First-principles data

Within r2SCAN+rVV10, an unsupported (110) nanosheet comprising 6 cationic layers of t-HfO2 (P42/nmc) (indices based on a 3.6 × 3.6 × 5.2 Å unit cell, -3% in-plane biaxial strain, no adsorbates) (remark: not checked against measurements; it may have no barrier to the lower form; only metastable) is found to have a surface stress along the cell's 4.89 Å edge (positive if tensile) of 5.82 N/m, a surface stress perpendicular to the cell's 4.89 Å edge (positive if tensile) of 6.88 N/m and a magnitude of the shear surface stress along the cell's 4.89 Å edge of 0.04 N/m.